First-principles data

1. XA-type Fe2CoSi: PET-OMat (a learned potential that was trained on PBE), at its own relaxed structure and not DFT's formation energy -0.37 eV atom⁻¹
2. Bi2I4O13 (space group P212121): rev-vdW-DF2 formation energy -0.70 eV atom⁻¹